Computed values

Compound & Space group & System & Method & Remark & Result \\
\hline
Mo(110) (clean surface) & - & F atom (bonded to C, and to Mo of the surface; F-C 1.54 Å, F-surface Mo 2.28 Å) of intact adsorbed hexafluorobutadiene, coverage = 0.89/nm2 & r²SCAN+rVV10 & at best metastable, as a reacted form is lower & height above the adsorbate-free surface's top heavy atom 2.2 Å \\
free pair of neutral titanium and iridium atoms & - & energies in the center-of-mass system, collision at zero impact parameter, lowest state found & scalar-relativistic CCSD(T) & not checked against measurements & distance of closest approach (at 300 eV) 0.846 Å; distance of closest approach (at 1000 eV) 0.632 Å; distance of closest approach (at 3000 eV) 0.452 Å \\
Zn(C2H5)(acac)(ads) on Cu(111) & - & acac: acetylacetonate & r²SCAN+rVV10//rev-vdW-DF2 & the same calculation in rev-vdW-DF2 missed its lab check & adsorption energy (negative if bound) -1.68 eV; formation energy (against Zn(s), CH4(g), H2O(g) and H2(g)) 6.19 eV \\
fluorinated α-Al2O3(0001), with 15.3 bridging F per nm² & - & band of the antisymmetric Al-F stretch of F bonded to two Al (mixed with the motion of the slab's own bonds; skeletal bend at Al bonded to three F and three O; the lower in wavenumber of 2 such; 8 modes per cell), 1.4 nm² cell & DFT (PBEsol) & not checked against measurements; less sure, as it couples to atoms that were held; rough, from few k-points & infrared intensity (per cell, summed over both in-plane directions) 6500 km/mol \\
*SiH3I → *SiH2I + *H on Mo3Si(110) (Si-terminated) & - & - & rev-vdW-DF2 & this method missed its lab check; it probably has a faster way to split; the top lies below the separated reactants or products & activation barrier from the adsorbed reactant 0.14 eV; energy of the transition state relative to the gas-phase reactant -1.59 eV \\
adsorbate-free monoclinic ZrO2(-111) surface & - & ordered monolayer of the carboxylic acid C19H38O2 (R-COOH → RCOO* + H*, R = octadecyl, H* on a surface anion), grafting density 4.51 molecules/nm², 2 per simulation cell & rev-vdW-DF2 & this kind of calculation missed its lab check & monolayer thickness (from the uncoated surface's top atom to the molecules', not counting H) 19.0 Å \\
one H2O molecule on free-standing graphene with a six-atom hole (one ring) whose 6 rim atoms are replaced by N & - & in its physisorption well & r²SCAN+rVV10 & - & largest displacement of an atom of the sheet 0.03 Å; net spin moment 0.00 μB \\
free pair of neutral carbon and oxygen atoms & - & ΔE = E_pair − ΣE_atom, lowest electronic state identified & scalar-relativistic PBE0 & not checked against measurements & interaction energy (0.25 Å apart) 744.2 eV; interaction energy (0.3 Å apart) 507.4 eV; interaction energy (0.35 Å apart) 365.9 eV; interaction energy (0.4 Å apart) 268.7 eV; interaction energy (0.45 Å apart) 194.0 eV; interaction energy (0.5 Å apart) 136.7 eV \\
non-crystalline Si3N4 with 4.3 surface NH2 and 4.3 surface NH per square nanometer & - & reaction N-H* + Mo(NMe2)4 → N-Mo(NMe2)3* + HNMe2 (Mo(NMe2)4 = tetrakis(dimethylamido)molybdenum) at a full inhibitor layer of acetylacetone (enol) (bound by Hacac + NH2* → C5H7O2* + NH3; 3.4 per nm²), at a gas pressure of 10 Pa, in a 1.16 nm² simulation cell & transition-state theory on r²SCAN+rVV10 & not checked against measurements; from a constrained structure, not a true saddle; its edge-sharing tetrahedra may be unusually reactive; its electronic state is in doubt; one patch of a glass that a learned potential made; the final products' energy is unknown; the slab has a lower form; with estimated vibrations & log10 of the net rate per site in s⁻¹, ignoring competing reactions (150 °C) -77.2; log10 of the net rate per site in s⁻¹, ignoring competing reactions (250 °C) -63.0; log10 of the net rate per site in s⁻¹, ignoring competing reactions (350 °C) -53.3 \\
clean (110)-oriented RuAl surface & - & C atom (in C14H17Ru; bonded to 3 H and C; one of 2 alike) of reacted Ru(EtCp)2 (split into C14H17Ru (on Al and Ru) and H (on Ru)), coverage = 1.00/nm2 & PBEsol ΔSCF on r²SCAN+rVV10 geometries & not checked against measurements; other products may be lower; the hole is probably overscreened in this small cell & core-level C 1s binding-energy shift (relative to C bonded to 3 H and C in gaseous Ru(EtCp)2, after adding the adsorbate-free surface's work function) -0.38 eV \\
reaction Al(CH3CH(CH2)CH3)2(N(CH3)2)* → Al(CH3CH(CH2)CH3)2* + N(CH3)2* on Al-terminated γ-TiAl(110) & - & - & harmonic transition-state theory on r²SCAN+rVV10//rev-vdW-DF2 & the same calculation in rev-vdW-DF2 missed its lab check on barriers; the slab's lower magnetic state isn't used & log10 of the forward rate constant in s⁻¹ (200 °C) 7.0; log10 of the forward rate constant in s⁻¹ (300 °C) 8.1; log10 of the forward rate constant in s⁻¹ (400 °C) 8.9; log10 of the backward rate constant in s⁻¹ (300 °C, per site at unit coverages) 7.2; log10 of the reaction probability per collision from the gas (300 °C) 0.0 \\
HfZrO4 & Pc, monoclinic & silicon on the hafnium site, polar orthorhombic phase, Hf and Zr in alternate (001) planes, charge 0, C1 symmetry, local vibrational mode: the 2nd highest of 3 & PBEsol at r²SCAN's lattice & its lab check passed, but had no case like this; the structure may be metastable in r2SCAN & harmonic wavenumber 899 cm-1 \\
Pt2Si & I4/mmm & 0.2 at.% excess Pt & PBEsol + dilute-defect thermodynamics & the same calculation in r2SCAN missed its lab check on diffusion in compounds & effective activation energy at 300 °C of diffusion by the Pt vacancy, formation plus migration (in the basal plane) 3.24 eV; effective activation energy at 300 °C of diffusion by the divacancy, formation plus migration (in the basal plane) 2.87 eV; effective activation energy at 300 °C of diffusion by the Pt interstitial, formation plus migration (in the basal plane) 2.89 eV; effective activation energy at 300 °C of diffusion by the Si interstitial, formation plus migration (in the basal plane) 5.29 eV \\
Mo(CO)6 adsorbed on hydroxylated hexagonal La2O3(0001) with 10.0 OH per nm² & - & adsorbed without dissociation, 0.83/nm² & rev-vdW-DF2//r²SCAN+rVV10 & not checked against measurements; one of several forms of this termination; the surface is metastable, as it has a lower form; a bond of the surface opens & adsorption energy (negative if bound) -1.07 eV \\
polar orthorhombic (Pca21) ZrO2 with Lu on 6.25% of the cation sites and Ta on 6.25% of the cation sites & - & stress-free, one quasi-random Zr28Lu2Ta2O64 cell, uniform polarization reversal with oxygen crossing the cation planes, through Pbcm & r²SCAN+rVV10 & - & volume per cation site (at the transition state) 33.06 Å³; calculated band gap (at the transition state) 4.18 eV \\
amorphous mixed oxide of indium, gallium and zinc in the atomic proportions 2:3:1 & - & O atom (neighbours Zn at 2.00 Å (which has 4 O), In at 2.19 Å (6 O), In at 2.23 Å (4 O), In at 2.25 Å (6 O); 3.45 Å from the defect) at an O vacancy (charge +1; the missing O was bonded to 1 In, 1 Ga and 1 Zn; nearest metals In at 1.9 Å, Zn at 2.3 Å, Ga at 2.6 Å, In at 3.0 Å and In at 3.2 Å) & HSE06 on r²SCAN geometries & not checked against measurements; a learned potential made the glass; this form is never the stable one in HSE06 & isotropic ¹⁷O hyperfine coupling -56.1 MHz; principal ¹⁷O hyperfine value (smallest in size) -47.9 MHz; principal ¹⁷O hyperfine value (middle in size) -48.0 MHz; principal ¹⁷O hyperfine value (largest in size) -72.3 MHz \\